Computed values

crystal, space group, case, functional, remark, formation enthalpy [eV]
Al2BAs3, P3m1, "neutral Al monovacancy (site 1 of 2), supercell size: 24 atoms, reference: pure elements", DFT (r2SCAN), doubtful: it includes the strain energy of another functional's geometry, 3.3